Computed values

We ran DFT (r2SCAN) on PbBi₂CdO₆ (R3) and found that its mean electron effective mass is 2.60 electron masses.
We ran DFT (r2SCAN) on Cu₆OF₁₁ (P1) and found that its hole mass (at 22° from [110]) is 3.3 m_e and its hole mass (at 2° from [1−10]) is 8.0 m_e.